According to PBE0-D3(BJ)//ωB97X-D3(BJ), the gas-phase dissociative ionization e⁻ + Al(vinyl) → Al + C2H3⁺ + 2 e⁻ (remark: not checked against measurements) has a 0 K thermochemical threshold energy of 11.99 eV.
According to harmonic transition-state theory on r²SCAN+rVV10//rev-vdW-DF2, the reaction Al(hfac)(CH3)* → Al(hfac)* + CH3* on Rh(111) (hfac: hexafluoroacetylacetonate) (remark: the same calculation in rev-vdW-DF2 missed its lab check on barriers; the slab's lower magnetic state isn't used) has a 200 °C forward rate constant, log10(k/s⁻¹) of 4.9, a 300 °C forward rate constant, log10(k/s⁻¹) of 6.2, a 400 °C forward rate constant, log10(k/s⁻¹) of 7.0 and a log10 of the reverse reaction rate per site in s⁻¹ at unit coverages and 300 °C of 10.3.